{"compound": "Pb3SnHg2Te6", "space_group": "Cmmm", "method": "HSE", "computed bandgap energy [eV]": 0.00}
{"compound": "Cs4Rb4ZnHgBi4", "space_group": "C2/m", "system": "at 1.5 GPa", "method": "HSE", "computed bandgap energy [eV]": 1.03}